formula & system & theory & remark & result \\
\hline
clean (100)-oriented TiN surface & reaction Mo(PhEt)2 → C16H19Mo* + H* (by C-H scission, on the surface's metal atoms; Mo(PhEt)2 = bis(ethylbenzene)molybdenum) at a full inhibitor layer of butylphosphonic acid (bound by BuPO3H2 → PC4H10O3* + ½ H2; 5.6 per nm²), supercell area 1.78 nm², p$_{gas}$ = 10 Pa & transition-state theory on rev-vdW-DF2//r2SCAN+rVV10 & not checked against measurements; a surface atom is drawn up, over an unknown barrier; from a constrained structure, not a true saddle; its electronic state is in doubt; with estimated vibrations & activation energy for reaction out of the adsorbed state from the Arrhenius equation at 250 °C 8.61 eV; log10 of the forward rate constant from the adsorbed state (s⁻¹) at 250 °C -70.1; base-10 logarithm of the reactive sticking coefficient, 250 °C -85.1 \\
amorphous SiO$_2$ surface with an OH density of 4.1 nm⁻² & reaction O-H* + Hf(MeCp)2Me(OMe) → O-Hf(MeCp)2(OMe)* + CH4 (Hf(MeCp)2Me(OMe) = methoxo(methyl)bis(methylcyclopentadienyl)hafnium) at a full inhibitor layer of acetic acid (bound by AcOH + OH* → C2H3O2* + H2O; 3.4 per nm²), less one molecule per cell,, supercell area 1.45 nm², p$_{gas}$ = 10 Pa & transition-state theory on rev-vdW-DF2//r2SCAN+rVV10 & not checked against measurements; one patch of a glass that a learned potential made; the slab has a lower form; with estimated vibrations & activation energy for reaction out of the adsorbed state from the Arrhenius equation at 250 °C 0.95 eV; log10 of the forward rate constant from the adsorbed state (s⁻¹) at 250 °C 3.8; log10(k_−1/s⁻¹) for the reverse step at 250 °C -6.3; base-10 logarithm of the reactive sticking coefficient, 250 °C -6.6 \\